{"compound": "BaSrO4", "space_group": "Cmmm", "system": "+0.5% biaxial strain in the (100) plane", "method": "DFT (r2SCAN)", "lowest q = 0 optical phonon frequency ν_opt (minus sign if imaginary) [cm⁻¹]": -78.74, "ε∞ (isotropic average)": 3.225, "isotropically averaged refractive index n(λ → ∞)": 1.796}
{"compound": "trigonal Bi2 K2 Pb1 Sn1", "space_group": "P3m1", "method": "hybrid DFT (HSE06)", "heat of formation [eV atom⁻¹]": -0.30}
{"compound": "tetragonal Lu1 P2 Ti2 Zr1", "space_group": "I4mm", "system": "(001) biaxial strain, ε = +1.5%", "method": "MACE-MPA-0 (machine-learned potential)", "remark": "without LO-TO splitting", "highest-frequency Γ mode without LO–TO splitting [cm⁻¹]": 319}
{"compound": "Pd2GaAl2", "space_group": "P-3m1", "method": "DFT (r2SCAN)", "out-of-plane (c-axis) ρλ product [10⁻¹⁶ Ω m²]": 22.83}
{"compound": "monoclinic Br6 Hf1 K2", "space_group": "C2/m", "method": "DFT-LDA", "remark": "doubtful", "average electron effective mass [m_e]": 1.55}
{"compound": "Mg3Y2Sc", "space_group": "P4/mmm", "method": "MACE-MPA-0 (machine-learned potential)", "heat of formation [eV atom⁻¹]": -0.08}
{"compound": "Ag2MgGeSeTe3", "space_group": "Cm", "method": "hybrid DFT (HSE06)", "volume [Å³ per atom]": 30.5}
{"compound": "tetragonal Ga5 Ir1 Sc1", "space_group": "P4/mmm", "method": "BLYP", "heat of formation [eV atom⁻¹]": -0.42}
{"compound": "orthorhombic Pb6 Pd1 Pt1 Sr2", "space_group": "Amm2", "method": "DFT (r2SCAN)", "heat of formation [eV atom⁻¹]": -0.47}
{"compound": "cubic Al2 C1 N1 Sc6", "space_group": "Fm-3m", "system": "uniaxial strain ∥ [111]: +1.2%", "method": "MS1", "volume [Å³ per atom]": 18.1}
{"compound": "rhombohedral C2 N2 Ta1 Zr3", "space_group": "R-3m", "system": "under biaxial strain of +3% in the (0001) plane, other dimensions fixed", "method": "r²SCAN+D3(BJ)-ATM", "density of states within about 0.2 eV of the Fermi energy [states/eV per atom]": 0.308, "elastic strain energy [meV atom⁻¹]": 40.94, "direction-averaged in-plane stress σip (positive for tension) [GPa]": 17.16}
{"compound": "orthorhombic Al1 N7 Sc6", "space_group": "Immm", "system": "(001) biaxial strain, ε = -0.8%", "method": "r²SCAN+rVV10", "volume [Å³ per atom]": 10.8}